At the a collision-limit estimate on ωB97M(2)//PBE0-D3(BJ) level, the gas-phase reaction TiCl3(OtBu) → TiCl2(OtBu) + Cl (remark: not checked against measurements) shows an upper-bound log10 k(p→∞) at 200 °C, with k in s⁻¹ of -26.1, an upper-bound log10 k(p→∞) at 300 °C, with k in s⁻¹ of -18.5 and an upper-bound log10 k(p→∞) at 400 °C, with k in s⁻¹ of -13.1.